Computed values

* Zn7Ge(SH)12Cl2F2 (space group P1): r²SCAN magnetization M 0.00 μ_B/atom
* Lu2Co3Ga (space group P6_3/mmc, hexagonal): r²SCAN K_0 115 GPa
* Sr4Ta4O13(O2) (space group Cm, monoclinic): r2SCAN+rVV10 magnetization M 0.00 μ_B/atom
* Cs4SrHgF8 (space group P4/mbm, tetragonal), start: r²SCAN: G₀W₀@r2SCAN lowest direct QP gap from one-shot GW starting from r2SCAN 5.40 eV, difference between the direct and fundamental band gaps (G0W0 from r2SCAN) 0.00 eV